Simulation summary

With rVV10, we obtain for ZrSn4S2Se8 in Cm a formation energy of -0.51 eV per atom.
Calculations on As incorporated on the Sn sublattice in tetragonal ordered Sn0.125Si0.875 in I-42m (1 out of 4) with SCAN (remark: doubtful: it includes the strain energy of another functional's geometry) yield a substitution energy of 0.04 eV.
Calculations on a slab model of the (100) surface of PdAgF4 (thickness ≈ 11 Å, indexed as {110} in the underlying tetragonal cell, Cl substituted for the outermost F) with PBEsol yield a mean distance to the nearest neighbour of 2.080 Å, a height between the outermost atoms of 10.50 Å and a distance from a replaced site to the nearest atom of the rest of the film of 2.272 Å.
Calculations on B incorporated on the Cu sublattice in chalcopyrite CuGaS2 (1 out of 8) with PBEsol yield a substitution energy of 3.16 eV.
Calculations on K incorporated on the Sr sublattice in cubic ordered Ba0.5Sr0.5Al2 in F-43m (1 out of 4) with PBEsol yield a substitution energy of 1.28 eV.
Calculations on Tl4CdHgSe4 in P2/m with r2SCAN yield a volume of 31.1 Å³ per atom.
Calculations on the (110) surface plane of orthorhombic YRhGe in Pnma (thickness t = 5.4 Å) with PBEsol yield a surface energy of 1.81 J/m².
Calculations on YCuHf2N4 in Cmcm with r2SCAN yield a bulk modulus of 212 GPa.
With r2SCAN, we obtain for neutral interstitial Cu in tetragonal MgIn2Se4 in P-42m (28-atom simulation cell, with respect to the elemental phases) a formation energy of 0.95 eV.
With r²SCAN+rVV10, we obtain for the (001) surface plane of tetragonal CaNi4Ge6 in I-42m (thickness t = 13.1 Å) a calculated band gap of 0.00 eV.
Calculations on Ga substituting for Pb in cotunnite (PbCl2) in Pnma (1 in 8) with DD-r²SCANH yield a calculated gap between filled and empty levels of 2.671 eV, a net spin moment of the cell of 1 μB and a largest spin moment on one atom of 0.438 μB.
Calculations on Y9AgPd5Cu3 in Cm (close pair) with PBEsol (remark: doubtful: the reference from which the result counts may be unsound) yield an interaction energy of the pair (negative for attraction) of -0.006 eV.